Simulation summary

Q: What does r²SCAN+rVV10 with independent particles and r²SCAN+rVV10's gap give for Cs2AuSb (Cmcm)?
A: The electronic permittivity by independent particles is 7.68 and the spread of the onset of absorption between polarisations is 0.14 eV.

Q: What does r²SCAN with independent particles and G0W0's gap give for NaTaMoO6 (R3)?
A: The electronic permittivity by independent particles is 4.91, the Abbe number is 17.8, the spread of the onset of absorption between polarisations is 0.06 eV and the absorption coefficient at 285 nm is 5.96 per μm.

Task: estimate the r²SCAN+rVV10 with independent particles and HSE06's gap result for Sr3P4 (Fdd2).
Answer: electronic permittivity by independent particles 8.52, spread of the onset of absorption between polarisations 0.13 eV, limiting solar efficiency of a film 500 nm thick 23.5 % and absorption coefficient at 589 nm 14.83 per μm

Task: estimate the r²SCAN+rVV10 with independent particles and HSE06's gap result for ZnP2S3 (P-1).
Answer: electronic permittivity by independent particles 7.03, spread of the onset of absorption between polarisations 1.34 eV, limiting solar efficiency of a film 500 nm thick 27.9 % and absorption coefficient at 589 nm 2.90 per μm

Q: What does r²SCAN+rVV10 with independent particles and r²SCAN+rVV10's gap give for InAlAs2 (R3m)?
A: The electronic permittivity by independent particles is 10.06 and the spread of the onset of absorption between polarisations is 0.27 eV.

Q: What does r²SCAN with independent particles and HSE06's gap give for Ti3O3N2 (Cmcm)?
A: The electronic permittivity by independent particles is 6.87, the Abbe number is 10.4, the spread of the onset of absorption between polarisations is 0.57 eV, the limiting solar efficiency of a film 500 nm thick is 5.6 % and the absorption coefficient at 589 nm is 0.00 per μm.

Task: estimate the r²SCAN+rVV10 with independent particles and r²SCAN+rVV10's gap result for SnSeS (P2/m).
Answer: electronic permittivity by independent particles 8.76 and spread of the onset of absorption between polarisations 0.25 eV

Task: estimate the r²SCAN with independent particles and HSE06's gap result for CsAgSnF6 (P312).
Answer: electronic permittivity by independent particles 2.02, Abbe number 72.6 and absorption coefficient at 589 nm 0.00 per μm

Task: estimate the r²SCAN with independent particles and HSE06's gap result for CdSiSe3 (I-42d).
Answer: electronic permittivity by independent particles 5.97, Abbe number 10.7, spread of the onset of absorption between polarisations 0.02 eV, limiting solar efficiency of a film 500 nm thick 5.0 % and absorption coefficient at 589 nm 0.00 per μm

Task: estimate the r²SCAN with independent particles and HSE06's gap result for Mg2P2Se6 (R-3).
Answer: electronic permittivity by independent particles 5.97, Abbe number 12.8, spread of the onset of absorption between polarisations 0.21 eV, limiting solar efficiency of a film 500 nm thick 1.6 % and absorption coefficient at 589 nm 0.00 per μm

Q: What does r²SCAN+rVV10 with independent particles and HSE06's gap give for HgCd2Br6 (P-31m)?
A: The electronic permittivity by independent particles is 4.30, the Abbe number is 18.1, the spread of the onset of absorption between polarisations is 0.08 eV, the limiting solar efficiency of a film 500 nm thick is 1.1 % and the absorption coefficient at 589 nm is 0.00 per μm.

Q: What does r²SCAN with independent particles and G0W0's gap give for Li3LaSb2 (P-3m1)?
A: The electronic permittivity by independent particles is 12.33.

Task: estimate the r²SCAN+rVV10 with independent particles and r²SCAN+rVV10's gap result for Na5AuSb2 (R-3m).
Answer: electronic permittivity by independent particles 9.28 and spread of the onset of absorption between polarisations 0.06 eV

Task: estimate the r²SCAN with independent particles and G0W0's gap result for CrVO4-type indium(III) phosphate (Cmcm).
Answer: electronic permittivity by independent particles 2.76

Task: estimate the r²SCAN+rVV10 with independent particles and HSE06's gap result for CaTiN2 (P4/nmm).
Answer: electronic permittivity by independent particles 6.82, spread of the onset of absorption between polarisations 1.42 eV, limiting solar efficiency of a film 500 nm thick 24.0 % and absorption coefficient at 589 nm 6.24 per μm

Q: What does r²SCAN+rVV10 with independent particles and HSE06's gap give for BaYAgTe3 (Cmcm)?
A: The electronic permittivity by independent particles is 7.89, the spread of the onset of absorption between polarisations is 0.78 eV, the limiting solar efficiency of a film 500 nm thick is 17.1 % and the absorption coefficient at 589 nm is 1.43 per μm.

Q: What does r²SCAN+rVV10 with independent particles and HSE06's gap give for NaGaTe2 (I4/mcm)?
A: The electronic permittivity by independent particles is 8.34, the spread of the onset of absorption between polarisations is 0.16 eV, the limiting solar efficiency of a film 500 nm thick is 6.3 % and the absorption coefficient at 589 nm is 0.26 per μm.

Q: What does r²SCAN with independent particles and G0W0's gap give for Li3LaSbP (P2/m)?
A: The electronic permittivity by independent particles is 11.41.

Task: estimate the r²SCAN+rVV10 with independent particles and HSE06's gap result for alpha-BaCu2S2.
Answer: electronic permittivity by independent particles 7.37, spread of the onset of absorption between polarisations 0.27 eV, limiting solar efficiency of a film 500 nm thick 18.1 % and absorption coefficient at 589 nm 0.28 per μm

Experiment gives AgGaS2 (I-42d) an electronic permittivity of 5.7 (chalcopyrite).
Task: estimate the r²SCAN+rVV10 with independent particles and HSE06's gap result for chalcopyrite silver thiogallate (I-42d).
Answer: electronic permittivity by independent particles 5.95, spread of the onset of absorption between polarisations 0.28 eV, limiting solar efficiency of a film 500 nm thick 13.5 % and absorption coefficient at 589 nm 0.00 per μm

Task: estimate the r²SCAN with independent particles and r²SCAN's gap result for SrPtH4 (P4/mmm).
Answer: electronic permittivity by independent particles 8.10 and spread of the onset of absorption between polarisations 1.89 eV

Task: estimate the r²SCAN with independent particles and r²SCAN's gap result for SrCeN2 (R-3m).
Answer: electronic permittivity by independent particles 8.52 and spread of the onset of absorption between polarisations 0.18 eV

Q: What does r²SCAN with independent particles and HSE06's gap give for Ag2ZnP2O7 (P42/mnm)?
A: The electronic permittivity by independent particles is 2.92, the Abbe number is 57.7 and the absorption coefficient at 589 nm is 0.00 per μm.

Task: estimate the r²SCAN with independent particles and HSE06's gap result for CuMgF5 (C2/c).
Answer: electronic permittivity by independent particles 2.78, Abbe number 8.9, spread of the onset of absorption between polarisations 0.12 eV and absorption coefficient at 589 nm 0.00 per μm

Task: estimate the r²SCAN with independent particles and r²SCAN's gap result for Ba2Zn2As2O (P-4m2).
Answer: electronic permittivity by independent particles 9.53 and spread of the onset of absorption between polarisations 0.94 eV

Q: What does r²SCAN with independent particles and HSE06's gap give for beta-aluminium titanate (Cmcm)?
A: The electronic permittivity by independent particles is 3.66, the Abbe number is 33.9, the spread of the onset of absorption between polarisations is 0.27 eV and the absorption coefficient at 589 nm is 0.00 per μm.

Q: What does an independent-particle absorption spectrum (r²SCAN+D4, shifted to HSE06's gap) give for NbBr4 (niobium tetrabromide) (C2/m)?
A: The electronic permittivity by independent particles is 5.71 and the computed height of the onset of absorption above the band gap is 0.54 eV.

Task: estimate the PBEsol with independent particles and HSE06's gap result for Ba2SrUO6 (R-3) (gap: HSE06, wavelength: 589, thickness: 500).
Answer: electronic permittivity by independent particles 4.02

Q: What does r²SCAN with independent particles and HSE06's gap give for AlHS2 (Cc) (gap: HSE06, wavelength: 589, thickness: 500)?
A: The electronic permittivity by independent particles is 4.07.

Task: estimate the r²SCAN+rVV10 with independent particles and HSE06's gap result for Rb2Hg3Sn2F12 (R-3).
Answer: electronic permittivity by independent particles 3.24, spread of the onset of absorption between polarisations 0.30 eV, limiting solar efficiency of a film 500 nm thick 2.9 % and absorption coefficient at 589 nm 0.00 per μm

Q: What does r²SCAN+rVV10 with independent particles and HSE06's gap give for CsTaS3 (P6_3mc)?
A: The electronic permittivity by independent particles is 6.42, the spread of the onset of absorption between polarisations is 0.21 eV, the limiting solar efficiency of a film 500 nm thick is 16.9 % and the absorption coefficient at 589 nm is 6.78 per μm.

Q: What does r²SCAN+rVV10 with independent particles and HSE06's gap give for RbICl (I4/mmm) (gap: HSE06, wavelength: 589, thickness: 500)?
A: The electronic permittivity by independent particles is 3.73.